BaSrCl4 [P4/mmm] (+1.6% biaxial strain in the (110) plane) was studied in mBJ, where its theoretical energy gap equals 6.95 eV.
Within HSE06, InAl$_3$BAs$_5$ [Cm] is found to have a d$_{avg}$ (As site to first-shell neighbours) of 2.375 angstrom.